Task: estimate the PET-OMat-S (machine-learned potential) result for ScZn2 (I4_1/amd) (remark: without LO-TO splitting).
Answer: top zone-centre optical mode 255 1/cm